DFT results

With r2SCAN, we obtain for an O-vacancy defect with SH added, near the a-HfO₂/a-In₂O₃ heterointerface (0.6 Å into the amorphous In2O3 from interface 1) (remark: one site in one model; one charge is only metastable; the glass itself may hold the carrier; the passivant doesn't stay bonded at the defect; includes a wider rearrangement of the stack; its depth differs with its charge; the same calculation in HSE06 missed its lab check) an ε(+4/+3) − E_VBM, a-In₂O₃ of -0.06 eV.